Computed values

| formula | symmetry | case | functional | result |
|---|---|---|---|---|
| K4Zr3Se6 | R-3m | - | r2SCAN+rVV10 | exfoliation energy 35.2 meV/Å²; exfoliation energy without the dispersion term 29.6 meV/Å² |
| Hf2NbWC4 | Pmmn | dilute Cu solute | r²SCAN | heat of solution of Cu 2.54 eV; heat of solution of Cu at saturation 2.54 eV; change of volume by one atom of Cu 9.5 Å³; excess of the heat at saturation over that from the element 0.00 eV |